Calculated properties

compound, case, method, remark, initial-state chemical shift of the O 1s binding energy from its mean in the defect-free film [eV], initial-state chemical shift of the O 1s XPS binding energy from the same atom's defect-free value [eV]
amorphous InGaZnO_x (In/Ga/Zn molar ratio 1/1/4), "O atom (bonded to 2 In and 2 Zn; 3.38 Å from the defect) at an O vacancy (charge 0; the missing O was bonded to 1 In, 1 Ga and 2 Zn; nearest metals Ga at 1.6 Å, Zn at 1.7 Å, In at 2.1 Å, Zn at 2.6 Å and Ga at 3.3 Å)", DFT (r2SCAN), not checked against measurements; a learned potential made the glass; with the core hole its sign may differ, 0.07, 0.05